DFT results

Q: What does r2SCAN+rVV10 give for a gain peak (mostly the Si-O stretch of O bonded to Al and Si) in the infrared difference spectrum (after less before, reacting groups only, field normal to the surface, 20 cm-1 line width) of the step O-SiMe3* + AlCl3 → O-AlCl2* + SiMe3Cl (earlier: SiMe3(NMe2) binds at O-H and loses NMe2 as HNMe2) on α-cristobalite SiO2(101) with 4.9 single silanols per nm² (1.6 nm² cell) (remark: not checked against measurements; the product may have lower forms)?
A: The infrared intensity per cell of a single line as high as the gain peak is 220 km/mol.

Task: estimate the r2SCAN+rVV10 result for a gain peak (mostly the antisymmetric deformation of CH3 bonded to Si; the highest in wavenumber of 3 such) in the infrared difference spectrum (after less before, reacting groups only, field normal to the surface, 20 cm-1 line width) of the step SiMe3Cl → SiMe3* + Cl* on clean (0001) face of α-phase Al2O3 (A_cell = 1.4 nm²) (remark: not checked against measurements; other bonds also changed, which the equation doesn't show; the product may have lower forms).
Answer: infrared intensity per cell of a single line as high as the gain peak 1.5 km/mol

Task: estimate the r2SCAN+rVV10 result for a gain peak (mostly the rock of CH3 bonded to N; the highest in wavenumber of 3 such) in the infrared difference spectrum (after less before, reacting groups only, field normal to the surface, 20 cm-1 line width) of the step Ti(NMe2)4 → Ti(NMe2)3* + NMe2* on Ru(0001) with a (2×2) O adlayer at quarter-monolayer coverage in hcp hollows (A_cell = 1.0 nm²) (remark: not checked against measurements; the product may have lower forms).
Answer: infrared intensity per cell of a single line as high as the gain peak 5.3 km/mol

Task: estimate the r2SCAN+rVV10 result for a gain peak (mostly the rock of CH3 bonded to N; the higher in wavenumber of 2 such) in the infrared difference spectrum (after less before, reacting groups only, field normal to the surface, 20 cm-1 line width) of the step Si-H* + Hf(NEtMe)4 → Si-NEtMe* + HfH(NEtMe)3 on Si(100)-(2×1), with one H on each dimer atom (1.2 nm² cell) (remark: not checked against measurements; the product may have lower forms).
Answer: infrared intensity per cell of a single line as high as the gain peak 4.9 km/mol

Task: estimate the r2SCAN+rVV10 result for a gain peak (mostly the umbrella of CH3 bonded to N) in the infrared difference spectrum (after less before, reacting groups only, field normal to the surface, 20 cm-1 line width) of the step Hf(NEtMe)4 → Hf(NEtMe)3* + NEtMe* on clean p(2×2)-reconstructed Ge(100) surface with asymmetric dimers (A_cell = 1.3 nm²) (remark: not checked against measurements; the product may have lower forms).
Answer: infrared intensity per cell of a single line as high as the gain peak 3.9 km/mol

Q: What does r2SCAN+rVV10 give for a gain peak (mostly the N-H stretch of weakly hydrogen-bonded NH bonded to two Si) in the infrared difference spectrum (after less before, reacting groups only, field normal to the surface, 20 cm-1 line width) of the step N-H* + N-HfCl3* → (N)2HfCl2* + HCl (earlier: HfCl4 binds at N-H and loses Cl as HCl) on β-Si3N4(0001) functionalized with NH2 at 6.0/nm² and NH at 6.0/nm² (A_cell = 1.5 nm²) (remark: not checked against measurements; the product may have lower forms)?
A: The infrared intensity per cell of a single line as high as the gain peak is 18 km/mol.

Q: What does r2SCAN+rVV10 give for a gain peak (mostly the umbrella of CH3 bonded to Si) in the infrared difference spectrum (after less before, reacting groups only, field normal to the surface, 20 cm-1 line width) of the step SiMe3(NMe2) → SiMe3* + NMe2* on bare (010)-oriented β-Ga2O3 surface (A_cell = 1.4 nm²) (remark: not checked against measurements; the product may have lower forms)?
A: The infrared intensity per cell of a single line as high as the gain peak is 12 km/mol.

Q: What does r2SCAN+rVV10 give for a gain peak (mostly the symmetric N-H stretch of NH2 bonded to two Mo) in the infrared difference spectrum (after less before, reacting groups only, field normal to the surface, 20 cm-1 line width) of the step NH3 → NH2* + H* (NH3 dissociates at a bond to H) on bare Mo(110) (1.1 nm² cell) (remark: not checked against measurements; the product may have lower forms)?
A: The infrared intensity per cell of a single line as high as the gain peak is 1.7 km/mol.